Formula, Symmetry, Method, ΔEf [eV per atom]
Sc6Al2CO, Fm-3m, SevenNet-0 (machine-learned potential), -1.15
La2PtSi3, Imm2, PBEsol, -1.00